Compound	Method	Remark	Energy of adsorption from the free atom (negative for stable adsorption) [eV]
Cu monomer on a monolayer of Ru strained pseudomorphically to Mo(110)	RPBE	the same calculation in r2SCAN+rVV10 missed its lab check on metal adatoms; the added element's arrangement is assumed	-2.723
single Cu self-adatom on Cu(100) under 3% biaxial compression	PBEsol	the same calculation in r2SCAN+rVV10 missed its lab check on metal adatoms	-3.337
lone Ir adatom on 3% biaxially compressed Ru(0001)	r2SCAN+rVV10	this method missed its lab check on metal adatoms	-5.841
isolated Ru adatom on W(110) under 1.5% biaxial tensile strain	r2SCAN+rVV10	this method missed its lab check on metal adatoms	-6.736